Relaxed structures from a DFT study of these cases, among others:
- the reaction Cl(surface) + HF(g) → F(surface) + HCl(g) on Si(111), with one Cl on each top Si atom, after replacing 0.9 Cl per nm² by F
- the reaction Cl(surface) + 1/2 F2(g) → F(surface) + 1/2 Cl2(g) on Si(111), with one Cl on each top Si atom, after replacing 0.9 Cl per nm² by F
- the removal of one surface atom as SiF(g) on Si(111), with one Cl on each top Si atom, after replacing 0.9 Cl per nm² by F
- the removal of one surface atom as SiCl(g) on Si(111), with one Cl on each top Si atom
- the reaction Cl(surface) + HF(g) → F(surface) + HCl(g) on Si(111), with one Cl on each top Si atom, after replacing 2.6 Cl per nm² by F
- the reaction Cl(surface) + 1/2 F2(g) → F(surface) + 1/2 Cl2(g) on Si(111), with one Cl on each top Si atom, after replacing 2.6 Cl per nm² by F
- the removal of one surface atom as SiF(g) on Si(111), with one Cl on each top Si atom, after replacing 2.6 Cl per nm² by F
- the removal of one surface atom as SiF2(g) on Si(111), with one Cl on each top Si atom, after replacing 2.6 Cl per nm² by F

They can include metastable forms and reference structures, such as a clean host or a free molecule. Learned potentials proposed many of the starting structures, and made any amorphous part.

The surface at one coverage (Cl8FH9Si54), relaxed in r2SCAN+rVV10 with the first 27 atoms held:
72
Lattice="11.531 0 0 -5.7655 9.9861 0 0 0 30" pbc="T T F"
H 1.921 1.11 2
H 5.765 1.11 2
H 9.609 1.11 2
H 0 4.439 2
H 3.843 4.439 2
H 7.687 4.439 2
H -1.922 7.767 2
H 1.921 7.767 2
H 5.765 7.767 2
Si 1.922 1.11 3.495
Si 5.765 1.11 3.495
Si 9.609 1.11 3.495
Si 0 4.438 3.495
Si 3.844 4.438 3.495
Si 7.687 4.438 3.495
Si -1.922 7.767 3.495
Si 1.922 7.767 3.495
Si 5.766 7.767 3.495
Si 0 0 4.28
Si 3.844 0 4.28
Si 7.687 0 4.28
Si -1.922 3.329 4.28
Si 1.922 3.329 4.28
Si 5.766 3.329 4.28
Si -3.844 6.657 4.28
Si 0 6.657 4.28
Si 3.844 6.657 4.28
Si 0 0 6.63
Si 3.843 0 6.629
Si 7.688 0 6.629
Si 1.922 3.329 6.627
Si 5.765 3.33 6.629
Si 9.608 3.329 6.627
Si -3.845 6.658 6.63
Si 0 6.659 6.627
Si 3.844 6.658 6.63
Si 0 2.221 7.411
Si 3.844 2.219 7.414
Si 7.687 2.219 7.414
Si -1.921 5.547 7.411
Si 1.92 5.547 7.411
Si 5.765 5.548 7.419
Si -3.844 8.877 7.419
Si 0 8.878 7.414
Si 3.843 8.877 7.419
Si 0 2.219 9.765
Si 3.843 2.219 9.768
Si 7.687 2.219 9.768
Si -1.922 5.547 9.764
Si 1.921 5.547 9.765
Si 5.765 5.547 9.776
Si -3.844 8.877 9.776
Si 0 8.876 9.768
Si 3.843 8.877 9.776
Si 1.92 1.112 10.537
Si 5.765 1.109 10.538
Si 9.61 1.112 10.537
Si -0.001 4.438 10.537
Si 3.84 4.438 10.536
Si 7.69 4.438 10.536
Si -1.921 7.764 10.536
Si 1.92 7.764 10.537
Si 5.765 7.767 10.544
F -0.001 4.439 12.141
Cl 1.906 1.139 12.598
Cl 5.765 1.111 12.599
Cl 9.624 1.139 12.598
Cl 3.811 4.439 12.598
Cl 7.719 4.439 12.598
Cl -1.906 7.741 12.598
Cl 1.905 7.741 12.598
Cl 5.765 7.768 12.605

The surface at one coverage (Cl6F3H9Si54), relaxed in r2SCAN+rVV10 with the first 27 atoms held:
72
Lattice="11.531 0 0 -5.7655 9.9861 0 0 0 30" pbc="T T F"
H 1.921 1.11 2
H 5.765 1.11 2
H 9.609 1.11 2
H 0 4.439 2
H 3.843 4.439 2
H 7.687 4.439 2
H -1.922 7.767 2
H 1.921 7.767 2
H 5.765 7.767 2
Si 1.922 1.11 3.495
Si 5.765 1.11 3.495
Si 9.609 1.11 3.495
Si 0 4.438 3.495
Si 3.844 4.438 3.495
Si 7.687 4.438 3.495
Si -1.922 7.767 3.495
Si 1.922 7.767 3.495
Si 5.766 7.767 3.495
Si 0 0 4.28
Si 3.844 0 4.28
Si 7.687 0 4.28
Si -1.922 3.329 4.28
Si 1.922 3.329 4.28
Si 5.766 3.329 4.28
Si -3.844 6.657 4.28
Si 0 6.657 4.28
Si 3.844 6.657 4.28
Si -0.001 0.002 6.628
Si 3.842 0 6.628
Si 7.688 0 6.628
Si 1.922 3.329 6.628
Si 5.765 3.33 6.628
Si 9.608 3.329 6.628
Si -3.843 6.658 6.628
Si -0.001 6.659 6.628
Si 3.842 6.658 6.628
Si 0 2.222 7.414
Si 3.845 2.219 7.414
Si 7.685 2.219 7.414
Si -1.921 5.547 7.414
Si 1.92 5.547 7.414
Si 5.765 5.551 7.414
Si -3.846 8.876 7.414
Si 0 8.879 7.414
Si 3.845 8.876 7.414
Si 0 2.219 9.77
Si 3.843 2.219 9.769
Si 7.687 2.219 9.77
Si -1.922 5.548 9.769
Si 1.922 5.548 9.769
Si 5.765 5.547 9.77
Si -3.844 8.876 9.769
Si 0 8.876 9.77
Si 3.843 8.876 9.769
Si 1.922 1.109 10.531
Si 5.765 1.109 10.54
Si 9.609 1.109 10.531
Si -0.001 4.438 10.54
Si 3.843 4.438 10.531
Si 7.687 4.438 10.531
Si -1.922 7.767 10.531
Si 1.922 7.767 10.531
Si 5.765 7.767 10.54
F 5.764 1.11 12.144
F -0.001 4.439 12.144
F 5.765 7.768 12.144
Cl 1.922 1.111 12.593
Cl 9.608 1.11 12.593
Cl 3.843 4.439 12.593
Cl 7.688 4.44 12.593
Cl -1.923 7.768 12.593
Cl 1.922 7.768 12.593

The surface at one coverage (Cl3F6H9Si54), relaxed in r2SCAN+rVV10 with the first 27 atoms held:
72
Lattice="11.531 0 0 -5.7655 9.9861 0 0 0 30" pbc="T T F"
H 1.921 1.11 2
H 5.765 1.11 2
H 9.609 1.11 2
H 0 4.439 2
H 3.843 4.439 2
H 7.687 4.439 2
H -1.922 7.767 2
H 1.921 7.767 2
H 5.765 7.767 2
Si 1.922 1.11 3.495
Si 5.765 1.11 3.495
Si 9.609 1.11 3.495
Si 0 4.438 3.495
Si 3.844 4.438 3.495
Si 7.687 4.438 3.495
Si -1.922 7.767 3.495
Si 1.922 7.767 3.495
Si 5.766 7.767 3.495
Si 0 0 4.28
Si 3.844 0 4.28
Si 7.687 0 4.28
Si -1.922 3.329 4.28
Si 1.922 3.329 4.28
Si 5.766 3.329 4.28
Si -3.844 6.657 4.28
Si 0 6.657 4.28
Si 3.844 6.657 4.28
Si -0.002 0.002 6.628
Si 3.843 0 6.628
Si 7.688 0.002 6.628
Si -1.923 3.328 6.628
Si 1.922 3.33 6.628
Si 5.764 3.33 6.628
Si -3.843 6.659 6.628
Si -0.002 6.659 6.628
Si 3.843 6.657 6.628
Si 0.001 2.221 7.413
Si 3.843 2.217 7.413
Si 7.685 2.221 7.414
Si -1.923 5.546 7.413
Si 1.919 5.55 7.414
Si 5.767 5.55 7.413
Si -3.846 8.879 7.414
Si 0.002 8.879 7.414
Si 3.843 8.875 7.413
Si -0.001 2.219 9.769
Si 3.843 2.22 9.768
Si 7.688 2.219 9.769
Si -1.922 5.548 9.768
Si 1.922 5.548 9.769
Si 5.765 5.548 9.769
Si -3.844 8.876 9.769
Si -0.001 8.876 9.769
Si 3.843 8.877 9.768
Si 1.922 1.11 10.531
Si 5.765 1.11 10.531
Si 9.609 1.109 10.525
Si -0.001 4.438 10.531
Si 3.843 4.438 10.525
Si 7.687 4.438 10.531
Si -1.922 7.767 10.525
Si 1.922 7.767 10.531
Si 5.765 7.767 10.531
F 1.922 1.111 12.135
F 5.764 1.11 12.135
F -0.001 4.439 12.135
F 7.687 4.439 12.135
F 1.922 7.768 12.135
F 5.764 7.767 12.135
Cl 9.609 1.11 12.585
Cl 3.844 4.439 12.586
Cl -1.922 7.768 12.585

The surface at one coverage (F9H9Si54), relaxed in r2SCAN+rVV10 with the first 27 atoms held:
72
Lattice="11.531 0 0 -5.7655 9.9861 0 0 0 30" pbc="T T F"
H 1.921 1.11 2
H 5.765 1.11 2
H 9.609 1.11 2
H 0 4.439 2
H 3.843 4.439 2
H 7.687 4.439 2
H -1.922 7.767 2
H 1.921 7.767 2
H 5.765 7.767 2
Si 1.922 1.11 3.495
Si 5.765 1.11 3.495
Si 9.609 1.11 3.495
Si 0 4.438 3.495
Si 3.844 4.438 3.495
Si 7.687 4.438 3.495
Si -1.922 7.767 3.495
Si 1.922 7.767 3.495
Si 5.766 7.767 3.495
Si 0 0 4.28
Si 3.844 0 4.28
Si 7.687 0 4.28
Si -1.922 3.329 4.28
Si 1.922 3.329 4.28
Si 5.766 3.329 4.28
Si -3.844 6.657 4.28
Si 0 6.657 4.28
Si 3.844 6.657 4.28
Si -0.001 0.001 6.628
Si 3.843 0.001 6.628
Si 7.687 0.001 6.628
Si -1.923 3.33 6.628
Si 1.921 3.33 6.628
Si 5.765 3.33 6.628
Si -3.844 6.659 6.628
Si -0.001 6.659 6.628
Si 3.843 6.659 6.628
Si -0.001 2.22 7.413
Si 3.843 2.22 7.413
Si 7.687 2.22 7.413
Si -1.923 5.549 7.413
Si 1.921 5.549 7.413
Si 5.765 5.549 7.413
Si -3.844 8.877 7.413
Si -0.001 8.877 7.413
Si 3.843 8.877 7.413
Si 0 2.219 9.768
Si 3.844 2.219 9.768
Si 7.687 2.219 9.768
Si -1.922 5.548 9.768
Si 1.922 5.548 9.768
Si 5.765 5.548 9.768
Si -3.844 8.877 9.768
Si 0 8.877 9.768
Si 3.844 8.877 9.768
Si 1.922 1.11 10.523
Si 5.765 1.11 10.523
Si 9.609 1.11 10.523
Si 0 4.439 10.523
Si 3.843 4.438 10.523
Si 7.687 4.439 10.523
Si -1.922 7.767 10.523
Si 1.922 7.767 10.523
Si 5.765 7.767 10.523
F 1.922 1.11 12.125
F 5.765 1.11 12.125
F 9.609 1.11 12.125
F 0 4.439 12.125
F 3.843 4.439 12.125
F 7.687 4.439 12.125
F -1.922 7.768 12.125
F 1.921 7.768 12.125
F 5.765 7.768 12.125
